First-principles data

Crystal  Case  Functional  Remark  Fractional surface coverage by the molecules' van der Waals spheres  Diameter of the largest gap in the layer [Å]  Mean h_top of the molecules, measured from the surface [Å]
methylated a-SiO2 (SiOCH model) with 2.8 Si-CH3 and 1.4 OH per nm²  full inhibitor layer of benzoic acid (bound by PhCOOH + OH* → C7H5O2* + H2O), surface cell area 1.45 nm², 0.7 molecules nm⁻²  r²SCAN+rVV10  another form might fill its gaps; one patch of a glass that a learned potential made; the slab may have a lower form; this layer may not form  0.22  10.1  4.0
amorphous Al2O3 with 7.2 OH per nm²  full inhibitor layer of pyridine (bound by pyridine → pyridine*), 1.11 nm² cell, 0.9 molecules per nm²  r²SCAN+rVV10  one more molecule would fit; one patch of a glass that a learned potential made; the slab has a lower form  0.20  8.3  4.3
amorphous HfO2 with 6.7 OH per 100 Å² of surface  inhibitor layer of pivalic acid (bound by tBuCOOH + OH* → C5H9O2* + H2O), surface cell area 1.19 nm², 0.8 molecules nm⁻²  r²SCAN+rVV10  one patch of a glass that a learned potential made  0.24  8.8  5.3
bare Mo(110)  inhibitor layer of trimethoxy(propyl)silane (bound by Si(nPr)(OMe)3 → SiC5H13O2* + CH2O* + ½ H2), 1.54 nm² cell, 0.7 molecules per nm²  r²SCAN+rVV10  the first product reacted further  0.39  6.5  5.0